First-principles data

Within PBEsol, Ta₃TiV₄Si₄ (#107) is found to have an average volume per atom of 14.3 A^3/atom.
Ti₂Nb₃Ru₅ (#12) was studied in PBEsol, where its average volume per atom equals 14.9 A^3/atom.
Within PBEsol, ZrNi₂Al₅ (#139) is found to have an average volume per atom of 14.4 A^3/atom.
ordered Pb₄Se₂.₅S₀.₅ (#12) was studied in SevenNet-l3i5 (machine-learned potential), where its average volume per atom equals 31.0 A^3/atom.